Calculated properties

With LAK on r2SCAN geometries, we obtain for a Zn atom (bonded to 4 O; 3.73 Å from the defect) at interstitial H (charge -1; as a hydroxyl; nearest metals Zn at 2.3 Å, Zn at 2.5 Å, Zn at 2.5 Å, Zn at 2.6 Å and Ga at 2.9 Å) in a-InGaZnO (In:Ga:Zn = 1:1:4) (remark: such values missed their lab check; a learned potential made the glass; it may ionize in a larger cell; metals trap two of the electrons, and in HSE06 such forms are almost never as stable as charge +1; includes a lasting rearrangement of the glass) a ⁶⁷Zn quadrupolar coupling constant C_Q of 32.4 MHz.

Calculations on atomic O adsorbed on Ni-terminated δ-Ni2Si(100) (axes b < a < c) precovered with 5.7 CO per nm² (1.05 nm² cell) with rev-vdW-DF2 (remark: this method missed its lab check on clean surfaces) yield a ΔE_form (ref. H2O(g) and H2(g)) of -0.21 eV and a change in adsorption energy relative to the clean surface (positive = weaker binding) of 0.06 eV.

With detailed balance with unit sticking on r2SCAN+rVV10//rev-vdW-DF2, we obtain for CH3OH adspecies on the Al termination of NiAl(100) (remark: the same calculation in rev-vdW-DF2 missed its lab check on binding energies) a log₁₀ of the desorption rate coefficient in s⁻¹ at 200 °C of 4.5, a log₁₀ of the desorption rate coefficient in s⁻¹ at 300 °C of 6.5 and a log₁₀ of the desorption rate coefficient in s⁻¹ at 400 °C of 7.9.

Calculations on the C-vacancy pair (C_O–V_O) in m-hafnia (on the O site with 4 Hf neighbours at a mean 2.20 Å and the O site with 3 Hf neighbours at a mean 2.08 Å, net spin 0 μB at charge +2 and 1 μB at charge +1, in a metastable form at charge +1) with r2SCAN + one-dimensional multiphonon theory with HSE06 coupling (remark: it has rearranged away from the named sites; one charge is never the lowest (negative U); one vibration describes it poorly; from an extrapolated curve; near or past the s-wave limit, so it only shows fast capture; such values missed their lab check badly, and real capture can be far faster) yield an electron trapping cross-section at 300 K, direct multiphonon mechanism, trap charge +2 before capture of 3.1e-13 cm².

Calculations on ZnH(C2H5) + SiH4 → ZnH2 + SiH3CH2CH3 (gas-phase ligand exchange) with ωB97X-D3(BJ) yield a Zn–C bond distance (reacting bond, first reactant) of 1.95 Å, a MBO of the reacting Zn–C bond in reactant 1 of 0.98, a Hirshfeld partial charge on the Zn atom of the first reactant of 0.41 e, a R_Si–H (reacting bond in reactant 2) of 1.48 Å, a Mayer bond order in reactant 2 of the Si–H bond involved in the reaction of 0.96 and a Hirshfeld charge on Si in the second reactant of 0.29 e.

With TASK, we obtain for interstitial sodium near the Si4O5N2/Si(001) heterointerface (1.4 Å into the amorphous Si4O5N2 from interface 2, bonded to 6 O at charge +1) (remark: one site in one model; shallow levels aren't counted) a q for all EF within the Si band gap of 1 e.

Calculations on an N atom (bonded to 2 C and Zr, and to Si of the surface) of intact adsorbed Zr(NEtMe)4 on amorphous SiO2 after drying, with 1.4 free OH/nm² and exposed, strained Si centers (coverage 0.69 per nm²) with HSE06 ΔSCF on r2SCAN+rVV10 geometries (remark: its lab check passed, but had no case like this; one small patch, and a learned potential made the glass; the surface is metastable, as it has a lower form; at best metastable, as a reacted form is lower) yield a N 1s BE (vs. E_vac of the adsorbate-free surface, one-point calibration to experiment) of 404.61 eV.

Calculations on Mg on B's site next to a vacancy of N in BN (F-43m) (charge -1, spin 1/2, about Cs symmetry, nucleus: B with 4 N at 1.56 Å, 2.46 Å from the atom with the most spin) with HSE06 (remark: in a test radical the isotropic part was over 25% off the all-electron value) yield a ¹¹B Fermi contact term A_iso of 13.3 MHz and an A_dip(¹¹B) (A∥ = A_iso + 2A_dip) of 1.30 MHz.